Crystal; Case; Theory; Remark; Result
α-cristobalite SiO2(101) surface with 4.9 single silanol groups per nm²; band of the antisymmetric Hf-O stretch of OH bonded to Hf (one mode per cell) at the reacting site before the step Hf-O-H* + SiH3(NiPr2) → Hf-O-SiH3* + HNiPr2 (earlier: HfCl4 binds at O-H and loses Cl as HCl, then H2O replaces the grafted group's Cl with OH, releasing HCl (three times)), A_cell = 1.6 nm²; DFT (PBEsol); "not checked against measurements; less sure, as it couples to atoms that were held; rough, from few k-points"; IR intensity per cell summed over both in-plane directions 250 km/mol
H/Si(100)-(2×1) at 1 ML coverage (one H on each dimerized Si); "band of the C-C stretch of CH3 bonded to C (mixed with the wag of CH2 bonded to C and Si; one mode per cell) at the reacting site after the step Si-H* + Si(nPr)(OMe)3 → Si-Si(nPr)(OMe)2* + MeOH, A_cell = 1.2 nm²"; DFT (PBEsol); "not checked against measurements; the product may have lower forms"; I_IR per cell (E ⊥ surface) 0.2 km/mol
amorphous HfO2 with 6.7 OH per nm²; "band of the bend of OH bonded to two Hf (the 2nd highest in wavenumber of 5 such; 2 modes per cell), 1.2 nm² cell"; DFT (PBEsol); "not checked against measurements; one small patch, and a learned potential made the glass; rough, from few k-points"; IR intensity per cell summed over both in-plane directions 330 km/mol
NH2/NH-terminated β-Si3N4(0001) (6.0 NH2 nm⁻², 6.0 NH nm⁻²); "band of the skeletal bend at N bonded to two C and Si (mixed with the skeletal bend at Si bonded to C and three N; one mode per cell) at the reacting site after the step N-H* + SiMe2(NMe2)2 → N-SiMe(NMe2)2* + CH4, A_cell = 1.5 nm²"; DFT (PBEsol); "not checked against measurements; the product may have lower forms; rough, from few k-points"; IR intensity per cell summed over both in-plane directions 3.0 km/mol
hydroxylated α-Al2O3(0001) (15.3 bridging OH/nm²); "band of the O-C stretch of CH3 bonded to O (mixed with the rock of CH3 bonded to O; the higher in wavenumber of 2 such; one mode per cell) at the reacting site after the step O-H* + Hf(OMe)4 → O-Hf(OMe)3* + MeOH, A_cell = 1.4 nm²"; DFT (PBEsol); "not checked against measurements; the product may have lower forms; rough, from few k-points"; IR intensity per cell summed over both in-plane directions 300 km/mol